crystal; system; method; remark; result
dangling bond on a silicon atom with two Si and one O nearest neighbors, in the vicinity of the HfSiO₄/Si(001) interface; 0.7 Å into the Si from interface 1, the upper (001) face of Si against HfSiO4, total charge 0, reaction: Si-H → bare Si + H in a nearby bond; r²SCAN + transition-state theory with a kT/h prefactor; "one path at one site in one model; the same calculation in HSE06 missed its lab check"; "order of magnitude, log10(k/s⁻¹), of the forward rate with zero-point vibrational energy correction at 125 °C -21.9; order of magnitude, log10(k/s⁻¹), of the forward rate with zero-point vibrational energy correction at 400 °C -7.4; log10(k_rev/s⁻¹) with zero-point energy correction at 125 °C 3.0; log10(k_rev/s⁻¹) with zero-point energy correction at 400 °C 7.3"
•Si≡C3 defect near the SiO₂/4H-SiC(1-100) interface; 0.2 Å into the 4H-SiC from interface 1, total charge 0, reaction: Si• + H2O → Si-OH + H; HSE06 + transition-state theory with a kT/h prefactor; "one path at one site in one model; not checked against measurements"; "order of magnitude, log10(k/s⁻¹), of the forward rate with zero-point vibrational energy correction at 125 °C 0.0; order of magnitude, log10(k/s⁻¹), of the forward rate with zero-point vibrational energy correction at 400 °C 5.5"